Q: What does r2SCAN give for the N_i-Nb_Hf complex in monoclinic HfO2 (0 charge state, on the oxygen site with 3 hafnium neighbors between 2.04 and 2.14 Å) (remark: such values missed their lab check)?
A: The initial-state ΔBE(O 1s) vs. defect-free crystal (single atom at r = 5.7 Å from defect center) is -0.17 eV.